Computed values

1. tetragonal LiTaO3 [P4/mbm]: LDA (remark: doubtful: it includes the strain energy of another functional's geometry) structural energy difference relative to the R3c form 105.9 meV per atom
2. NaNbO3 [Pm-3m]: r2SCAN (remark: doubtful: it includes the strain energy of another functional's geometry) structural energy difference relative to the R3c form 35.68 meV per atom